Computed values

| Compound | Symmetry | System | Method | Remark | Surface energy [J/m2] |
|---|---|---|---|---|---|
| Al$_{2}$Cu$_{9}$Y$_{3}$ (100) | Immm | - | r²SCAN | - | 1.49 |
| CrIn$_{3}$O$_{6}$ (11$\bar{2}$0) | R$\bar{3}$ | - | r²SCAN | - | 1.47 |
| Rh$_{2}$Sr (311) | Fd$\bar{3}$m | - | r²SCAN | - | 1.30 |
| P2Cl4 | P21/c | (012) surface | r2SCAN+rVV10 | - | 0.12 |
| FeMn$_{7}$ (331) | Fm$\bar{3}$m | - | r²SCAN | - | 1.90 |
| AuBaO$_{2}$ (110) | C2/m | - | r²SCAN | - | 0.54 |
| CdZn3S4 | P-43m | (100) surface | r²SCAN | - | 0.70 |
| half-Heusler PtScSb (331) | - | - | r²SCAN | may be polar | 1.49 |
| PdAs$_{2}$ (111) | C2/c | - | r²SCAN | may be polar | 1.03 |
| GaCuHf (10$\bar{1}$2) | P6$_{3}$/mmc | - | r²SCAN | - | 1.68 |
| SnMnCu$_{2}$ (110) | Fm$\bar{3}$m | - | r²SCAN | - | 0.96 |
| Zn2SiTe4 | I-42m | (100) surface | r2SCAN+rVV10 | - | 0.44 |